First-principles data

When Ti3Fe2Zn3 [P-62m, hexagonal] is calculated with r²SCAN with spin–orbit coupling, the magnetic anisotropy constant is -0.90 MJ/m³ and the magnetic anisotropy energy is -0.33 meV per magnetic atom.
We ran r²SCAN with spin–orbit coupling on TaMnFe2C [P4/mmm, tetragonal] and found that its magnetic anisotropy constant is -1.15 MJ/m³ and its magnetic anisotropy energy is -0.13 meV per magnetic atom.
When Zr2MnNi2 [Immm, orthorhombic] is calculated with r²SCAN with spin–orbit coupling, the magnetic anisotropy constant is 0.90 MJ/m³ and the magnetic anisotropy energy is 0.45 meV per magnetic atom.
When TiMn2Ga4 [I4/mmm] is calculated with r²SCAN with spin–orbit coupling, the magnetic anisotropy constant is -0.74 MJ/m³ and the magnetic anisotropy energy is -0.24 meV per magnetic atom.
When V2CrMn [P4/mmm, tetragonal] is calculated with r²SCAN with spin–orbit coupling, the magnetic anisotropy constant is -0.0095 MJ/m³ and the magnetic anisotropy energy is -0.0008 meV per magnetic atom.
When Mn2Ir [Pnma, orthorhombic] is calculated with r²SCAN with spin–orbit coupling, the magnetic anisotropy constant is 5.49 MJ/m³ and the magnetic anisotropy energy is 0.73 meV per magnetic atom.
When LaMnN3 [C2/m] is calculated with r²SCAN with spin–orbit coupling, the magnetic anisotropy constant is 0.11 MJ/m³ and the magnetic anisotropy energy is 0.049 meV per magnetic atom.
When Mn3Ni4Sn [R-3m, rhombohedral] is calculated with r²SCAN with spin–orbit coupling, the magnetic anisotropy constant is -1.13 MJ/m³ and the magnetic anisotropy energy is -0.11 meV per magnetic atom.
When Ba2LaOsO6 [Fm-3m, cubic] is calculated with r²SCAN with spin–orbit coupling, the magnetic anisotropy constant is 1.58 MJ/m³ and the magnetic anisotropy energy is 1.6 meV per magnetic atom.
When Sc4Co3Ag [P4/mmm, tetragonal] is calculated with r²SCAN with spin–orbit coupling, the magnetic anisotropy constant is 0.044 MJ/m³ and the magnetic anisotropy energy is 0.012 meV per magnetic atom.
We ran r²SCAN with spin–orbit coupling on V2MoMnB4 [Pmm2] and found that its magnetic anisotropy constant is 0.075 MJ/m³ and its magnetic anisotropy energy is 0.035 meV per magnetic atom.
When ZrNi5 [Cmmm, orthorhombic] is calculated with r²SCAN with spin–orbit coupling, the magnetic anisotropy constant is 0.063 MJ/m³ and the magnetic anisotropy energy is 0.0071 meV per magnetic atom.
As measured, Fe0.5Co0.5 (alloy) has a magnetic anisotropy constant of -0.0068 MJ/m³ (293 K, K1; composition in %). We ran r²SCAN with spin–orbit coupling on FeCo [Imma, orthorhombic] and found that its magnetic anisotropy constant is 0.11 MJ/m³, its magnetic anisotropy energy is 0.0079 meV per magnetic atom, its magnetic anisotropy field is 0.12 T and its bound on the energy product is 213 kJ/m³.
When TiCoSi [P-62m, hexagonal] is calculated with r²SCAN with spin–orbit coupling, the magnetic anisotropy constant is -0.11 MJ/m³ and the magnetic anisotropy energy is -0.039 meV per magnetic atom.
We ran r²SCAN with spin–orbit coupling on Sr2FeAuO6 [C2/m, monoclinic] and found that its magnetic anisotropy constant is 0.041 MJ/m³ and its magnetic anisotropy energy is 0.032 meV per magnetic atom.
We ran r²SCAN with spin–orbit coupling on V6MnNi [P4/mmm] and found that its magnetic anisotropy constant is -0.0077 MJ/m³ and its magnetic anisotropy energy is -0.0007 meV per magnetic atom.
When Fr2VCl5 [P4/mmm, tetragonal] is calculated with r²SCAN with spin–orbit coupling, the magnetic anisotropy constant is -0.044 MJ/m³ and the magnetic anisotropy energy is -0.075 meV per magnetic atom.
We ran r²SCAN with spin–orbit coupling on ZrMnAl [Amm2] and found that its magnetic anisotropy constant is 0.0050 MJ/m³ and its magnetic anisotropy energy is 0.0016 meV per magnetic atom.
When ScNbFe [Amm2, orthorhombic] is calculated with r²SCAN with spin–orbit coupling, the magnetic anisotropy constant is 0.040 MJ/m³ and the magnetic anisotropy energy is 0.013 meV per magnetic atom.
When Mn6FeCo5 [Immm, orthorhombic] is calculated with r²SCAN with spin–orbit coupling, the magnetic anisotropy constant is 0.028 MJ/m³ and the magnetic anisotropy energy is 0.0021 meV per magnetic atom.
When CrPd4Pt3 [Immm] is calculated with r²SCAN with spin–orbit coupling, the magnetic anisotropy constant is 0.24 MJ/m³ and the magnetic anisotropy energy is 0.18 meV per magnetic atom.
When Rh2NiSb [P4/mmm, tetragonal] is calculated with r²SCAN with spin–orbit coupling, the magnetic anisotropy constant is -0.39 MJ/m³ and the magnetic anisotropy energy is -0.14 meV per magnetic atom.
We ran r²SCAN with spin–orbit coupling on VSbSe4 [C2/m, monoclinic] and found that its magnetic anisotropy constant is 0.028 MJ/m³ and its magnetic anisotropy energy is 0.026 meV per magnetic atom.
When Fe2Pt [Immm, orthorhombic] is calculated with r²SCAN with spin–orbit coupling, the magnetic anisotropy constant is 1.68 MJ/m³, the magnetic anisotropy energy is 0.21 meV per magnetic atom, the magnetic anisotropy field is 2.3 T, the magnetic hardness parameter is 0.78 and the bound on the energy product is 698 kJ/m³.